LDA (SIESTA, on a learned potential's structure, single-ζ) predicts that the second structural variant of the Σ3(111) GB in Mo has a RA product of 0.8159 fΩ m². LDA (SIESTA, on a learned potential's structure, single-ζ) gives a (10-11) grain boundary in Ru with O in hole 2 and O in hole 3, in a 2-fold cell a RA product of 0.7181 fΩ m². r²SCAN (CP2K, on a learned potential's structure) gives a (10-11) grain boundary in Ru with S in hole 1 and S in hole 2, in a 2-fold cell a RA product of 1.165 fΩ m². LDA (SIESTA, on a learned potential's structure, single-ζ) predicts that a Σ27(552) grain boundary in Mo with S for its roomy atom and S for its tight atom has a RA product of 1.103 fΩ m². r²SCAN (our DFT code, on a learned potential's structure) predicts that a (10-14) GB in Ru (model 2) has a RA product of 0.5065 fΩ m². LDA (CP2K, on a learned potential's structure) predicts that Ru (10-11) GB with C_i (site 1) + O_i (site 3) has a RA product of 1.170 fΩ m². LDA (SIESTA, unrelaxed, minimal basis) predicts that a Σ11(113) GB in Ir with interstitial H at site 1 has a RA product of 0.1906 fΩ m². LDA (SIESTA, on a learned potential's structure, single-ζ) predicts that a Σ11(113) grain boundary in Cu with substitutional S at the loose site in a 2-fold supercell has a RA product of 0.6723 fΩ m². LDA (CP2K, unrelaxed, minimal basis) predicts that the Cu Σ17(530) GB (configuration 2) with interstitial O in position 1 has a RA product of 0.4207 fΩ m². r²SCAN (CP2K, on a learned potential's structure) predicts that a 3-fold supercell of the Σ5(310) GB in Mo containing C at interstitial position 2 has a RA product of 0.8568 fΩ m². r²SCAN (our DFT code, on a learned potential's structure) predicts that a Σ = 5 (210) grain boundary in rhodium with a substitutional Cl solute occupying the roomy site has a RA product of 0.6686 fΩ m². LDA (SIESTA, on a learned potential's structure, single-ζ) predicts that a Σ5(210) cobalt grain boundary with the atom at its most crowded site removed has a RA product of 0.5465 fΩ m². LDA (SIESTA, unrelaxed, minimal basis) gives the Cu Σ7(111) twist GB a RA product of 0.03326 fΩ m². r²SCAN (our DFT code, on a learned potential's structure) predicts that a Σ13(320) grain boundary in Cu with C in hole 1 and S in hole 3 and C for its roomy atom, in a 2-fold cell has a RA product of 0.8873 fΩ m².